NaSb (space group P2_1/c), O(i)[0] defect, 32-atom simulation cell
functional: r2SCAN+D4
theoretical width of the largest electronic gap close to E_F: 0.766 eV
theoretical ε(lowest unoccupied) − ε(highest occupied): 0.766 eV
measured: undoped NaSb (monoclinic, P21/c): band gap = 0.8 eV (approximate)

α-cristobalite SiO2 (space group P41212), Ga substituting for Si, 25% Ga
functional: SCAN
theoretical width of the largest electronic gap close to E_F: 5.218 eV
theoretical ε(lowest unoccupied) − ε(highest occupied): 0.000 eV
measured: undoped SiO2 (quartz, P3121): band gap = 9.3 eV (single crystal, 298 K, indirect)

laitakarite (Bi4Se3), V(Bi)[0] defect (next to 6 Se), 28-atom simulation cell
functional: HSE03
theoretical width of the largest electronic gap close to E_F: 0.383 eV
theoretical ε(lowest unoccupied) − ε(highest occupied): 0.000 eV

In2SeS2 (space group Cc), Cl(Se) defect, 25% Cl substitution
functional: HSE03
remark: doubtful: the moment doesn't fit the electron count, so bands are partly filled on this k-mesh
theoretical width of the largest electronic gap close to E_F: 1.577 eV
theoretical ε(lowest unoccupied) − ε(highest occupied): 0.000 eV
net magnetic moment of the simulation cell (spin only): 0.750 μ_B
maximum spin magnetic moment on a single atom: 0.178 μ_B